Computed values

[OFR2] CrIr2Ni9 (P4/mmm), on the lattice of CrFe2Ni9: magnetic moment = 0.21 μB/atom
[hybrid DFT (HSE06)] CoRh4 (I4/m): V/N = 13.5 A^3/atom